Simulation summary

GFN1-xTB (tight binding) gives CuAu-ordered Al0.5Ga0.5As [No. 115] an average volume per atom of 22.8 Å^3/atom.
PBE+D3(BJ) predicts that trigonal elemental selenium (biaxially strained by +2.4% in the (0001) plane) has a lowest optical-branch frequency at the BZ center (negative for an imaginary mode) of 119.6 1/cm.
LDA predicts that a free-standing 2D crystal of ordered GaSe0.25S0.75 (uniaxially strained in-plane by -1.6%, normal to a shortest lattice vector) (remark: doubtful) has a VBM depth below vacuum of 6.43 eV.
PET-MAD-S 1.6 (machine-learned potential) predicts that LiAgCl2 [R-3m] has a bulk modulus of 39 GPa.
PBE predicts that Sr2ZrRuO6 [No. 123] (relaxed from P4/mmm) has a total magnetic moment per atom of 0.20 μB per atom.
HSE06 gives a free-standing 2D crystal of moly disulfide (uniaxially strained in-plane by +0.8%, normal to a shortest lattice vector) an EA of 4.25 eV.
PBE predicts that hexagonal dicobalt germanide [No. 194] (at a pressure of 2 GPa) has a density of states within about 0.2 eV of the Fermi energy of 1.092 states/eV per atom.
PBE gives MgCdSSe [No. 156] a lowest optical-branch frequency at the BZ center (negative for an imaginary mode) of 58.19 1/cm, an average ε_∞ of 5.452 and a directionally averaged long-wavelength refractive index of 2.335.
HSE06@PBE predicts that PbHgS2 [R3m] (at 3 GPa) has a computed minimum vertical band gap of 1.788 eV.
PW91 predicts that ordered In0.5Al0.5Sb [No. 38] (remark: doubtful: it relaxed to a cell whose proportions differ from the given one's by over 8%) has a ΔH_f of 0.04 eV/atom.
PET-OMat-S (machine-learned potential) predicts that CrCoO3 [No. 161] (remark: not the ground state) has a G_Hill of 116.3 GPa, a modulus of elasticity (Hill average) of 290.7 GPa, a ν (Hill average) of 0.249, an isotropic aggregate V_P of 7.890 km s⁻¹, a v_t (polycrystal) of 4.559 km s⁻¹ and a θ_D from elastic constants of 713.2 K.
PBEsol gives ordered Al0.75In0.25N [No. 139] (uniaxial strain ε = +1.2% along [001]) an energy relative to the unstrained structure of 1.272 meV/atom and a tension-positive uniaxial stress of 3.613 GPa.